Computed values

compound  symmetry  system  theory  remark  result
CaY₃  P6̄m2  Hf-for-Y substitution (Hf_Y) (next to 12 Y), 1 in 27  HSE06  -  electronic DOS in a window of about ±0.4 eV centered on the Fermi energy 1.220 states/eV per atom
Ta2NbWS8  P3m1  neutral W vacancy, 48-atom cell  rVV10  -  electronic DOS in a window of about ±0.4 eV centered on the Fermi energy 0.671 states/eV per atom
Cu₂Au₂In₅Sn₃  Fmm2  -  LDA  -  electronic DOS in a window of about ±0.4 eV centered on the Fermi energy 0.343 states/eV per atom
Mg₃Ni₂Ga  Fd3̄m  neutral vacancy on the Ga sublattice (V_Ga), 24-atom cell  mTASK  -  electronic DOS in a window of about ±0.4 eV centered on the Fermi energy 0.490 states/eV per atom
Ni4Cu3Al  Pmm2  neutral Cu vacancy (site 3 of 3), 32-atom cell  r2SCAN  -  electronic DOS in a window of about ±0.4 eV centered on the Fermi energy 0.778 states/eV per atom
TiTaGe  P31m  neutral vacancy on the Ti sublattice (V_Ti), 27-atom cell  PBEsol  -  electronic DOS in a window of about ±0.4 eV centered on the Fermi energy 0.502 states/eV per atom
VCo₃  Pm3̄m  -  LDA (VWN)  -  electronic DOS in a window of about ±0.4 eV centered on the Fermi energy 1.019 states/eV per atom
NiAgCu₂  I4/mmm  neutral vacancy on the Cu sublattice (V_Cu), 32-atom cell  PBEsol  -  electronic DOS in a window of about ±0.4 eV centered on the Fermi energy 0.778 states/eV per atom
AlB2-type ZrB₂  P6/mmm  Au-for-Zr substitution (Au_Zr), 1 in 8  r2SCAN  -  electronic DOS in a window of about ±0.4 eV centered on the Fermi energy 0.157 states/eV per atom
Ca₂Pt₃PdZn₄  P4̄m2  -  r²SCAN+D3(BJ)  -  electronic DOS in a window of about ±0.4 eV centered on the Fermi energy 0.299 states/eV per atom
SrAu4In  F-43m  K substituting for Sr, 12.5% K  r2SCAN  -  electronic DOS in a window of about ±0.4 eV centered on the Fermi energy 0.481 states/eV per atom
Ti4CdCu  Pmmn  -  PBEsol  -  electronic DOS in a window of about ±0.4 eV centered on the Fermi energy 0.849 states/eV per atom; Hill shear modulus 42.71 GPa; Young's modulus (Voigt–Reuss–Hill average) 114.7 GPa; max. Γ phonon freq. (computed cell) 294.4 cm-1; polycrystalline Poisson's ratio ν (Hill average) 0.343; polycrystalline longitudinal sound velocity 5.339 km s⁻¹
Ca₂RhN₂  I4/mmm  -  HISS  doubtful: the cells may be in different spin or electronic states, so their differences needn't come from the stated change  electronic DOS in a window of about ±0.4 eV centered on the Fermi energy 0.475 states/eV per atom
ordered W₀.₂₅Mo₀.₇₅C  Pmn2₁  neutral vacancy on the Mo sublattice (V_Mo) (site 3 of 3), 32-atom cell  r2SCAN  -  electronic DOS in a window of about ±0.4 eV centered on the Fermi energy 0.245 states/eV per atom
Y₄Pd₃Cu  Pmm2  neutral Pd interstitial (Pdᵢ), 32-atom cell  PBEsol  -  electronic DOS in a window of about ±0.4 eV centered on the Fermi energy 0.665 states/eV per atom
Bi5S8  F-43m  P substituting for S (3-fold site), 1 in 16  r2SCAN  doubtful: the cells may differ in a second way, such as a distortion that only some of them made, so their differences needn't come from the stated change  electronic DOS in a window of about ±0.4 eV centered on the Fermi energy 0.292 states/eV per atom
Ti₂Nb₂CN₃  P4mm  S-for-N substitution (S_N) (site 3 of 3), 1 in 12  PBEsol  -  electronic DOS in a window of about ±0.4 eV centered on the Fermi energy 0.442 states/eV per atom
infinite-layer CaCuO₂  -  neutral interstitial F atom (Fᵢ), 32-atom cell  r2SCAN  -  electronic DOS in a window of about ±0.4 eV centered on the Fermi energy 0.208 states/eV per atom
HfMoCr₄  F4̄3m  neutral vacancy on the Cr sublattice (V_Cr), 24-atom cell  HSE06  -  electronic DOS in a window of about ±0.4 eV centered on the Fermi energy 0.532 states/eV per atom
Hf2TiSe2Te4  -  Br substituting for Te (next to 3 Hf) in a sheet, 1 in 12  PBEsol  doubtful  electronic DOS in a window of about ±0.4 eV centered on the Fermi energy 0.339 states/eV per atom
Mg₃Si₂  P4/mbm  Ge-for-Si substitution (Ge_Si), 1 in 16  r²SCAN+SOC  -  electronic DOS in a window of about ±0.4 eV centered on the Fermi energy 0.263 states/eV per atom
Nb₂CuAl₃  P6₃/mmc  Pd-for-Cu substitution (Pd_Cu), 25% Pd  r²SCAN+SOC  -  electronic DOS in a window of about ±0.4 eV centered on the Fermi energy 0.345 states/eV per atom
Co₂Si  Pnma  Cu-for-Si substitution (Cu_Si), 1 in 8  SOGGA  -  electronic DOS in a window of about ±0.4 eV centered on the Fermi energy 1.097 states/eV per atom; spin polarization P close to the Fermi level -23.57 %; net spin magnetization integrated over the cell 8.716 μB; largest atomic spin magnetic moment 0.843 μB
PdTe2  P-3m1  N substituting for Te, 1 in 18  r²SCAN+D3(BJ)  -  electronic DOS in a window of about ±0.4 eV centered on the Fermi energy 0.445 states/eV per atom
Ni2Au3CuSn6  P-3m1  neutral Cu-on-Au antisite (next to 1 Cu, 1 Ni and 6 Sn), 36-atom cell  r²SCAN+SOC  -  electronic DOS in a window of about ±0.4 eV centered on the Fermi energy 0.384 states/eV per atom
tetragonal Pt₂Si  -  Zr-for-Pt substitution (Zr_Pt), 1 in 16  r2SCAN  -  electronic DOS in a window of about ±0.4 eV centered on the Fermi energy 0.405 states/eV per atom
LaScRhSi₂  I4̄m2  neutral Rh-on-Sc antisite (Rh_Sc), 25-atom cell  PBEsol  -  electronic DOS in a window of about ±0.4 eV centered on the Fermi energy 0.440 states/eV per atom
AgGa₇  Fm3̄m  neutral interstitial C atom (Cᵢ), 32-atom cell  LDA  -  electronic DOS in a window of about ±0.4 eV centered on the Fermi energy 0.393 states/eV per atom
Ni6Zn2C  Fm-3m  -  HSE06  -  electronic DOS in a window of about ±0.4 eV centered on the Fermi energy 0.153 states/eV per atom
Sc₂Fe₃Ir  R3̄m  -  r2SCAN  -  electronic DOS in a window of about ±0.4 eV centered on the Fermi energy 0.487 states/eV per atom; spin polarization P close to the Fermi level -16.28 %; largest atomic spin magnetic moment 2.746 μB
NbW₂S₃Se₃  P3m1  Sb-for-Nb substitution (Sb_Nb), 1 in 4  HSE06+D3(BJ)  -  electronic DOS in a window of about ±0.4 eV centered on the Fermi energy 0.099 states/eV per atom
ordered Mg₀.₅Zn₀.₅TiPd₂  R3̄m  -  HSE06  -  electronic DOS in a window of about ±0.4 eV centered on the Fermi energy 0.597 states/eV per atom